Pd(Ni) (site 3 of 3) in WNi₇ [P-6m2] (1 out of 21) was studied in HISS, where its electronic DOS in a window of about ±0.4 eV centered on the Fermi energy equals 0.469 states/eV per atom. Within GGA-PBEsol, Si(Sb) in Cs₂SnSb₂ [C2/c] (1 out of 12) is found to have a cell spin magnetic moment of 1 Bohr magnetons and a maximum site-projected spin moment of 0.312 Bohr magnetons. Within r²SCAN, Pd₂AgCuIn [R3m] is found to have a unit cell dimension a of 2.929 Å and a unit-cell parameter c of 32.59 Å. Within r2SCAN+SOC, the (110) surface plane of Mg₄La₅Al [P4/mmm] (5.5 Å slab) is found to have an E_vac − EF of 2.9 eV. Within PET-OMat-S (machine-learned potential), Si(In) in chalcopyrite In₀.₅Ga₀.₅Sb (1 out of 8) is found to have an energy of substitution of 1.0 eV. AlTiTaO₆ [P4₂nm] was studied in HSE, where its calculated band-gap energy equals 3.7 eV. Within GGA-PBEsol, Fe(Ge) (5-fold site) in tetragonal Ru₂Ge₃ (1 out of 24) is found to have a cell spin magnetic moment of 4.076 Bohr magnetons and a maximum site-projected spin moment of 3.121 Bohr magnetons. The (001) surface plane of Y₂Al₃Si₂ [C2/m] (12.9 Å slab) was studied in HSE, where its electronic DOS in a window of about ±0.2 eV centered on the Fermi energy equals 0.316 states/eV per atom. Within GGA-PBEsol, the (10-10) surface plane of CaNi₂ [P6₃/mmc] (8.6 Å slab) is found to have an electronic DOS in a window of about ±0.2 eV centered on the Fermi energy of 1.247 states/eV per atom. L12 PtCu₃ was studied in PET-MAD-S 1.6 (machine-learned potential), where its atomic volume equals 13 Å3/atom. A neutral Zn vacancy (site 4 of 4) in CdZn4Te5 [Cm] (30-atom cell) was studied in HSE (remark: doubtful), where its cell spin magnetic moment equals 0.000 Bohr magnetons. Within r²SCAN, the (010) surface plane of KAlTi₂O₆ [C2/c] (11.4 Å slab) is found to have an electron affinity χ of 2.7 eV. The (10-10) surface plane of Sc₆RuP₂ [P-62m] (12.4 Å slab) was studied in r2SCAN+rVV10+SOC, where its E_vac − EF equals 3.0 eV. Within rev-vdW-DF2, SnNi₂S₃ [P-3m1] (remark: doubtful) is found to have a magnetic moment of 0.0 μB/atom. BaAgBi [P-6m2] was studied in r2SCAN+SOC (remark: doubtful: it includes the strain energy of another functional's geometry), where its ΔEf equals -0.7 eV per atom. The (010) surface of YScO4 [Cm] (7.1 Å film) was studied in HSE, where its IP equals 5.3 eV. ZrPd2Al5 [I4/mmm] was studied in GGA-PBEsol, where its atomic volume equals 16 Å3/atom. A neutral Ti-on-Nb antisite in Ti4NbCN4 [I4/mmm] (50-atom cell) was studied in r²SCAN, where its electronic DOS in a window of about ±0.4 eV centered on the Fermi energy equals 0.409 states/eV per atom. A 2D slab of ordered Hf₀.₈Zr₀.₂Se₂ [C2/m] (N = 2 layers) was studied in HSE06+D3, where its cleaving energy equals 0.3 J/m^2. The (100) surface plane of gadolinium ditelluride [P4/nmm] (8.8 Å slab) was studied in r²SCAN (remark: doubtful: it includes the strain energy of another functional's geometry), where its γ_surf equals 0.4 J/m^2. The (111) surface plane of cobalt [Fm-3m] (18.0 Å slab) was studied in DFT-LDA, where its electronic DOS in a window of about ±0.2 eV centered on the Fermi energy equals 1.109 states/eV per atom, its spin polarization around the Fermi energy equals -67.72 %, its maximum site-projected spin moment equals 1.684 Bohr magnetons and its orbital moment of the most magnetic element equals 0.084 Bohr magnetons. A (100) film of RhPd4Ni4 (about 8 Å thick (on the ordered crystal's own axes)) was studied in BEEF-vdW (remark: doubtful: the average over energy may be far from the value at the Fermi level itself, and can even change the other way), where its electronic DOS in a window of about ±0.2 eV centered on the Fermi energy equals 1.249 states/eV per atom. Within GGA-PBEsol, the (11-20) surface plane of Hf₂GeN [P6₃/mmc] (4.8 Å slab) is found to have a calculated band-gap energy of 0.0 eV. The (11-20) surface of NiCu3Al3 [R3m] (5.4 Å film) was studied in GGA-PBEsol, where its γ_surf equals 1.6 J/m^2.